First-principles data

When HfCl4 adsorbed on a full inhibitor layer of pyridine (bound by pyridine → pyridine*; 2.5 per nm²), less one molecule per cell, on pristine Ru(0001) (1.57 nm² cell) is calculated with r²SCAN+rVV10 (remark: not checked against measurements), the molecular adsorption energy (negative if bound) is -3.23 eV.
We ran optB88-vdW//r²SCAN+rVV10 on (1-ethyl-1,4-cyclohexadiene)(ethylbenzene)ruthenium adsorbed on a full inhibitor layer of bis(dimethylamino)dimethylsilane (bound by SiMe2(NMe2)2 + H* → SiC4H12N* + C2H7N; 2.1 per nm²), less one molecule per cell, on amorphous SiO2 with 4.1 OH per nm² (1.45 nm² cell) (remark: not checked against measurements; one patch of a glass that a learned potential made; the reference layer relaxed to a lower form; the slab has a lower form) and found that its molecular adsorption energy (negative if bound) is -1.42 eV.
We ran optB88-vdW//r²SCAN+rVV10 on H2O adsorbed on a full inhibitor layer of trichloro(propyl)silane (bound by Si(nPr)Cl3 → SiC3H7Cl2* + Cl*; 2.0 per nm²) on bare Cu(111) (1.48 nm² cell) (remark: r2SCAN+rVV10 missed its lab check on layers' densities and losses; includes a rearrangement of the surface) and found that its molecular adsorption energy (negative if bound) is -0.36 eV.
We ran HSE06-D3(BJ)//r²SCAN+rVV10 on tricarbonyl(2,3-dimethylbutadiene)ruthenium adsorbed on a full inhibitor layer of butanal (bound by butanal → C4H8O*; 0.9 per nm²) on amorphous Si$_3$N$_4$, surface groups: 4.3 NH$_2$/nm² + 4.3 NH/nm² (1.16 nm² cell) (remark: not checked against measurements; one patch of a glass that a learned potential made; the slab has a lower form) and found that its molecular adsorption energy (negative if bound) is -0.87 eV.
When dichlorobis(cyclopentadienyl)hafnium adsorbed on a full inhibitor layer of acetylacetone (enol) (bound by Hacac → C5H7O2* + ½ H2; 2.7 per nm²) on pristine W(110) (1.48 nm² cell) is calculated with r²SCAN+rVV10 (remark: not checked against measurements), the molecular adsorption energy (negative if bound) is -0.54 eV.
We ran ωB97M-V//r²SCAN+rVV10 on MoOCl4 adsorbed on bare amorphous Al$_2$O$_3$ surface (1.11 nm² cell) (remark: not checked against measurements; one patch of a glass that a learned potential made; the adsorbed molecule has a nearly broken bond) and found that its molecular adsorption energy (negative if bound) is -2.41 eV.
We ran HSE06-D3(BJ)//r²SCAN+rVV10 on tetrakis(tert-butoxo)hafnium adsorbed on a full inhibitor layer of (dimethylamino)trimethylsilane (bound by SiMe3(NMe2) + H* → SiC3H9* + C2H7N; 2.5 per nm²) on OH-terminated amorphous HfO$_2$ (6.7 OH nm⁻²) (1.19 nm² cell) (remark: not checked against measurements; crowded by its periodic images; one patch of a glass that a learned potential made) and found that its molecular adsorption energy (negative if bound) is -1.09 eV.
We ran optB88-vdW//r²SCAN+rVV10 on tricarbonyl(trimethylenemethane)ruthenium adsorbed on a full inhibitor layer of pyridine (bound by pyridine → C5H4N* + ½ H2; 4.5 per nm²) on clean TiN(100) (1.78 nm² cell) (remark: not checked against measurements; its electronic state is in doubt) and found that its molecular adsorption energy (negative if bound) is -0.54 eV.